First-principles data

[ωB97X-D3(BJ)] gaseous Zn(SMe)⁺, singlet, cation of: (methanethiolato)zinc: d(Zn–S) = 2.147 Å
[ωB97X-D3(BJ)] gaseous Zn(SMe)2, name: bis(methanethiolato)zinc: Zn–S distance (center to ligand) = 2.153 Å, sulfur–zinc–sulfur angle = 180 deg